the reaction Ru(acac)2(CO)2* → Ru(acac)(CO)2* + acac* on Ru(0001) precovered with 5.0 CH3 per nm² (1.59 nm² cell, acac: acetylacetonate) was studied in RPBE//rev-vdW-DF2 (remark: any barrier to entering the layer is left out), where its energy of the transition state relative to the gas-phase reactant equals 3.50 eV.
the reaction Rh(acac)(cod)* → Rh(cyclo[CH2CH2CHCHCH2CHCHCH])(acac)* + H* on Rh(211) precovered with 7.9 NH per nm² (1.78 nm² cell, acac: acetylacetonate, cod: 1,5-cyclooctadiene) was studied in r2SCAN+rVV10//rev-vdW-DF2 (remark: the same calculation in rev-vdW-DF2 missed its lab check on clean surfaces' barriers; the surface itself rearranges; any barrier to entering the layer is left out; the slab's lower magnetic state isn't used), where its energy of the transition state relative to the gas-phase reactant equals -0.30 eV.
the transfer of one oxygen atom from HCOOH* to the surface, leaving CHOH*, on Ir(211) initially covered with 1.6 EtCp groups/nm² (1.82 nm² surface supercell) was studied in optB88-vdW//rev-vdW-DF2 (remark: the same calculation in rev-vdW-DF2 missed its lab check on clean surfaces' barriers; any barrier to entering the layer is left out), where its energy of the transition state relative to the gas-phase reactant equals -0.47 eV.
the reaction Co(tmeda)Cl2* → CoCl2* + tmeda* on Si-terminated CoSi2(111) precovered with 5.4 CH3 per nm² (1.49 nm² cell, tmeda: tetramethylethylenediamine) was studied in rev-vdW-DF2 (remark: this method missed its lab check on clean surfaces' barriers; the surface itself rearranges; any barrier to entering the layer is left out; DFT didn't follow the whole path), where its energy of the transition state relative to the gas-phase reactant equals -1.02 eV.
the reaction Al(C2H5)2(acac)* → Al(C2H5)(acac)* + C2H5* on Al/Ru-terminated RuAl(110) (acac: acetylacetonate) was studied in RPBE//rev-vdW-DF2, where its energy of the transition state relative to the gas-phase reactant equals 0.26 eV.
Within r2SCAN+rVV10//rev-vdW-DF2, the reaction MoO2F2* → MoO2F* + F* on Mo(110) precovered with 10.7 CO per nm² (1.12 nm² cell) (remark: the same calculation in rev-vdW-DF2 missed its lab check on clean surfaces' barriers; the barrier may be too high, as the path starts above the reactants' lowest state; the layer rearranges into a higher form than its reference, and a lower one may exist; any barrier to entering the layer is left out) is found to have an energy of the transition state relative to the gas-phase reactant of -1.66 eV.
Within rev-vdW-DF2, the surface reaction RhF₆* → RhF₅* + F* over MnP-structured RhSi(011), Si-terminated, axes b < a < c, with a preadsorbed Cl density of 7.6 per nm² (1.58 nm² surface supercell) (remark: this method missed its lab check on clean surfaces' barriers; the layer rearranges into a higher form than its reference, and a lower one may exist; any barrier to entering the layer is left out) is found to have an energy of the transition state relative to the gas-phase reactant of -4.23 eV.
Within rev-vdW-DF2, the reaction NH3* → NH2* + H* on Al/Co-terminated CoAl(110) precovered with 3.3 I per nm² (0.91 nm² cell) (remark: this method missed its lab check on clean surfaces' barriers; any barrier to entering the layer is left out) is found to have an energy of the transition state relative to the gas-phase reactant of -0.17 eV.
the reaction SiI3OCH3* → SiI2OCH3* + I* on Si-terminated NbSi2(10-12) precovered with 11.7 O per nm² (1.53 nm² cell) was studied in r2SCAN+rVV10//rev-vdW-DF2 (remark: the same calculation in rev-vdW-DF2 missed its lab check on clean surfaces' barriers; the layer has a lower arrangement that the search missed; the surface itself rearranges; the layer rearranges into a higher form than its reference, and a lower one may exist; may include a further rebuilding of the surface; any barrier to entering the layer is left out), where its energy of the transition state relative to the gas-phase reactant equals -0.03 eV.
Within r2SCAN+rVV10//rev-vdW-DF2, the reaction HCl* → Cl* + H* on Si-terminated IrSi(011) (axes b < a < c) precovered with 12.7 F per nm² (1.57 nm² cell) (remark: the same calculation in rev-vdW-DF2 missed its lab check on clean surfaces' barriers; the layer has a lower arrangement that the search missed; the surface itself rearranges; counts from the reactant's rearranged layer; the search may have missed a lower arrangement of the layer; may include a further rebuilding of the surface; the layer is metastable; any barrier to entering the layer is left out; only an estimate, as no saddle converged; the top lies below the separated reactants or products) is found to have an energy of the transition state relative to the gas-phase reactant of -0.56 eV.
Within RPBE//rev-vdW-DF2, the reaction NiCp(NO)* → Ni(Cp)* + NO* on Al/Ni-terminated NiAl(110) precovered with 6.4 CH3 per nm² (0.94 nm² cell) (remark: the saddle has no imaginary mode on a rigid slab) is found to have an energy of the transition state relative to the gas-phase reactant of 1.34 eV and an energy of the transition state less that on the clean surface, both relative to the gas of 1.25 eV.
Si₃H₈* → SiH₃SiH₂SiH₂* + H* on the Si-terminated TaSi₂(10-12) surface with 3.9 N(CH₃)₂/nm² preadsorbed (1.53 nm² surface supercell) was studied in RPBE//rev-vdW-DF2 (remark: the surface itself rearranges; the layer rearranges into a higher form than its reference, and a lower one may exist; any barrier to entering the layer is left out), where its energy of the transition state relative to the gas-phase reactant equals 2.33 eV.
Within RPBE//rev-vdW-DF2, Si₂Cl₆(ads) → SiCl₂SiCl₃(ads) + Cl(ads) on NiSi(010) (Ni/Si termination, b < a < c) (remark: DFT didn't follow the whole path) is found to have an energy of the transition state relative to the gas-phase reactant of 1.36 eV.
the decomposition of Si₃H₈* into SiH₃SiH₂SiH₂* and H* over Si-terminated C54 TiSi₂(111) with CH₃ preadsorbed at 10.3 × 10¹⁴ cm⁻² (1.36 nm² surface supercell) was studied in RPBE//rev-vdW-DF2 (remark: the layer has a lower arrangement that the search missed; the surface itself rearranges; the layer rearranges into a lower form than its reference; may include a further rebuilding of the surface; the barrier may be too low, as DFT didn't follow the whole path), where its energy of the transition state relative to the gas-phase reactant equals 2.38 eV.
Within rev-vdW-DF2, SiHCl₃* → SiCl₃* + H* on N-precovered, Si-terminated Mo₃Si(110) (11.8 N/nm²) (1.35 nm² surface supercell) (remark: this method missed its lab check on clean surfaces' barriers; the layer has a lower arrangement that the search missed; the surface itself rearranges; counts from the reactant's rearranged layer; may include a further rebuilding of the surface) is found to have an energy of the transition state relative to the gas-phase reactant of 0.06 eV.
SiHCl₃* → SiCl₃* + H* on the Si-terminated NiSi₂(111) surface with 7.8 CO/nm² preadsorbed (1.15 nm² surface supercell) was studied in RPBE//rev-vdW-DF2 (remark: the layer has a lower arrangement that the search missed; counts from the reactant's rearranged layer; the top may be too high, as its layer is in a higher form than the reactant's; the layer is metastable; only an estimate, as no saddle converged), where its energy of the transition state relative to the gas-phase reactant equals 1.24 eV.
Si₂Cl₆(ad) → SiCl₂SiCl₃(ad) + Cl(ad) on Co/Si-terminated CoSi(100) precovered with 20.5 × 10¹⁴ Co atoms/cm² (1.17 nm² surface supercell) was studied in RPBE//rev-vdW-DF2 (remark: further bonds break past the saddle), where its energy of the transition state relative to the gas-phase reactant equals 1.22 eV.
Within rev-vdW-DF2, dissociation of Al(acac)(CH₃)₂* into Al(CH₃)₂* and acac* (acac = acetylacetonate) at Ni(111) (acac: acetylacetonate) (remark: this method missed its lab check; DFT didn't follow the whole path) is found to have an energy of the transition state relative to the gas-phase reactant of -0.57 eV.